triclinic Li3AgRe4O8F16 [P1] by HSE06 hybrid DFT → calculated band gap with SOC 2.34 eV